Calculated properties

| formula | symmetry | case | functional | result |
|---|---|---|---|---|
| MgLa2MnO6 | R-3, #148 | (11-20) facet, slab thickness = 8.2 Å | HISS | VBM depth below vacuum 7.5 eV |
| RhPt2Zn | I4/mmm | neutral Pt-on-Zn antisite, 32-atom cell | r2SCAN | mean density of states in a window of roughly ±0.4 eV centred on EF 0.779 states/eV per atom; DOS spin polarization near EF 8.63 %; total spin moment per cell 9.924 μ_B; maximum local spin moment 0.830 μ_B |